According to optB88-vdW//rev-vdW-DF2, N2 on the (0001) surface of ruthenium precovered with 2.9 PF3 species per nm² (1.02 nm² cell) (remark: the same calculation in rev-vdW-DF2 missed its lab check on clean surfaces) has an E_ads (negative if bound) of -0.78 eV and a coverage-induced change in adsorption energy from the clean surface (positive if weaker) of -0.05 eV. At the r²SCAN+rVV10//rev-vdW-DF2 level, CH3 adsorbed on the Cl-precovered (8.1 nm⁻²), Si-terminated (112) surface of tetragonal MoSi2 (1.24 nm² cell) (remark: the same calculation in rev-vdW-DF2 missed its lab check on clean surfaces; the surface itself rearranges; the layer rearranges into a higher form than its reference, and a lower one may exist; the layer has a lower arrangement that the search missed; may include a further rebuilding of the surface) shows an E_ads (negative if bound) of -1.58 eV and a coverage-induced change in adsorption energy from the clean surface (positive if weaker) of 1.22 eV. At the optB88-vdW//rev-vdW-DF2 level, Ir(hfac)(CO)2 adsorbed on Ir(111) precovered with 6.2 CH3 per nm² (1.61 nm² cell, hfac: hexafluoroacetylacetonate) (remark: the same calculation in rev-vdW-DF2 missed its lab check on clean surfaces) shows an E_ads (negative if bound) of -1.80 eV and a coverage-induced change in adsorption energy from the clean surface (positive if weaker) of 1.04 eV.